formula & symmetry & theory & max. phononic bandgap width [cm⁻¹] \\
\hline
rhombohedral GaCuTeSe & R3m & r2SCAN+rVV10 & 7 \\